compound; symmetry; system; functional; remark; surface energy [J/m^2]
Au5 Cu1; P-62m; (10-10) surface, 12.7 Å film; DFT-HSE06; doubtful: it includes the strain energy of another functional's geometry; 1.0
K1 Rb1 S1; Pnma; (100) surface, 12.2 Å film; DFT (LDA); doubtful: it includes the strain energy of another functional's geometry; 0.4
BiNbO4; I41/a; (101) surface, 9.6 Å film; vdW-DF3-opt2; doubtful: it includes the strain energy of another functional's geometry; 0.7
Rh2 Y1 Zn4; P4_2/mnm; (100) surface, 14.7 Å film; DFT (LDA); doubtful: it includes the strain energy of another functional's geometry; 2.2
Au2 Pd6 Zr1; C2/m; (100) surface, 8.4 Å film; DFT-r2SCAN; -; 1.6
Sc2Ge; P4/nmm; (101) surface, 10.6 Å film; DFT-HSE06; doubtful: it includes the strain energy of another functional's geometry; 1.7
Pt3Cu7; C2/m; (010) surface, 7.5 Å film; optPBE-vdW; doubtful: it includes the strain energy of another functional's geometry; 1.7
antifluorite Rb2O; Fm-3m; (110) surface, 4.7 Å film; r2SCAN+SOC; -; 0.2
Al2 Ca3 Ga4; C2/m; (010) surface, 8.8 Å film; DFT-r2SCAN; -; 1.1
Mg2Zn2Se3Te; Cm; (010) surface, 6.3 Å film; DFT-r2SCAN; -; 0.5
C2 Ni1 Pu1; Amm2; (010) surface, 6.8 Å film; rVV10; doubtful: it includes the strain energy of another functional's geometry; 2.1
Ba2SrTaO6; C2/m; (010) surface, 9.1 Å film; HISS; doubtful: it includes the strain energy of another functional's geometry; 1.0
Ag1 Ge2 La2 Pd1; P-6m2; (11-20) surface, 11.0 Å film; HISS; doubtful: it includes the strain energy of another functional's geometry; 1.2
Pt4 Rh3 Ru2; C2/m; (100) surface, 16.4 Å film; PET-MAD-S 1.6 (machine-learned potential); -; 2.8
V3N2; R-3c; (0001) surface, 4.7 Å film; PET-OMAD-S (machine-learned potential); -; 2.8
Ge1 Mn2; P6_3/mmc; (10-10) surface, 14.2 Å film; DFT (LDA); doubtful: it includes the strain energy of another functional's geometry; 2.4
Au2 Pd1 Sn2; C2/c; (001) surface, 13.1 Å film; DFT-PBEsol; -; 0.9
Mg1 N4 W1 Zn2; I-42m; (100) surface, 9.4 Å film; DFT-PBEsol; -; 2.2
V4Cr3; Cm; (010) surface, 7.2 Å film; r2SCAN+rVV10; -; 3.6
Cd1 Pb4 S5; I4/m; (001) surface, 8.8 Å film; DFT-r2SCAN; -; 0.3
KNa2Sb; Fm-3m; (110) surface, 10.9 Å film; vdW-DF-cx; doubtful: it includes the strain energy of another functional's geometry; 0.5
Ni3 Zn2 Zr1; P-3m1; (10-10) surface, 7.2 Å film; r2SCAN+rVV10; -; 2.1
BaMgPtGe2; I-4m2; (100) surface, 8.8 Å film; r2SCAN+SOC; doubtful: it includes the strain energy of another functional's geometry; 0.8
Ir1 K1 S2; R3m; (11-20) surface, 16.6 Å film; r2SCAN+SOC; doubtful: it includes the strain energy of another functional's geometry; 0.9
CoPt; I41/amd; (110) surface, 9.2 Å film; DFT-PBEsol; -; 2.5
Ag2 Co3 Cu2; I4mm; (100) surface, 4.0 Å film; DFT-HSE06; doubtful: it includes the strain energy of another functional's geometry; 1.3
Au1 Cu2 Ni1 Sn2; C2/m; (100) surface, 6.5 Å film; DFT-HSE06; doubtful: it includes the strain energy of another functional's geometry; 0.9
Y4Ag3Zn; P4/mmm; (110) surface, 12.6 Å film; PET-OMat-S (machine-learned potential); -; 0.9
B2 Co2 Gd1; I4/mmm; (100) surface, 8.8 Å film; PET-OMat-S (machine-learned potential); -; 2.5
NiAuSn3; P21/c; (100) surface, 13.1 Å film; r2SCAN+rVV10; -; 0.6
Hg2Zn3S2Te3; Imm2; (010) surface, 6.4 Å film; MS0; doubtful: it includes the strain energy of another functional's geometry; 0.3
Br5 Cs1 Rb4; I4/mmm; (001) surface, 17.3 Å film; DFT-r2SCAN; -; 0.1